Simulation summary

Formula, Symmetry, Method, Result
AcCdInO4, Pca21, r2SCAN meta-GGA, calculated E_g^dir 1.75 eV
wurtz-stannite Ag₂HgGeS₄, -, HSE06 hybrid DFT, calculated E_g^dir 1.32 eV
GaNbBr₆, "R3̄, No. 148", HSE06 hybrid DFT, calculated E_g^dir 0.94 eV
CsAlSn2Te6, P1, HSEsol, calculated E_g^dir 1.82 eV; calculated density 5.13 g/cm^3
MnPdF₆, "R3̄, No. 148", r²SCAN+U, calculated E_g^dir 1.85 eV
Co₂O₂(SO₄)·3H₂O, "P1, No. 1", r²SCAN+rVV10, calculated E_g^dir 2.15 eV
WBrCl2, C2/c, r²SCAN+U+rVV10, calculated E_g^dir 2.28 eV
Hg2SiO4, I-42d, HSE06 hybrid DFT, calculated E_g^dir 4.45 eV; calculated density 6.67 g/cm^3; formation energy ΔE_cp relative to the most competing phases 47 meV/atom
BaMg₂Ga₂N₄, "Cm, No. 8", HSE06 hybrid DFT, calculated E_g^dir 3.15 eV
KSr₂SbI₂, "P3̄m1, No. 164", HSE06 hybrid DFT, calculated E_g^dir 1.95 eV
FeOF, P4/mbm, r²SCAN+U, calculated E_g^dir 2.70 eV
IOF₃, "P2₁2₁2₁, No. 19", r²SCAN+rVV10, calculated E_g^dir 4.03 eV
AgPbSeF, P4/nmm, HSE06 hybrid DFT, calculated E_g^dir 2.43 eV
NaSi₂N₃, "Cmc2₁, No. 36", HSE06 hybrid DFT, calculated E_g^dir 5.84 eV; calculated density 3.19 g/cm^3; formation energy ΔE_cp relative to the most competing phases -126 meV/atom
RbCaAlF₆, "F4̄3m, No. 216", HSE06 hybrid DFT, calculated E_g^dir 9.59 eV
Li7N2Cl, P-3m1, r²SCANh, calculated E_g^dir 2.78 eV; calculated density 1.75 g/cm^3; formation energy ΔE_cp relative to the most competing phases 102 meV/atom